Simulation summary

Crystal & Space group & System & Theory & Surface energy [J/m2] \\
\hline
LaRhPdP$_{2}$ & P4/nmm & (100) surface plane, 8.4 Å film & PBEsol & 1.35 \\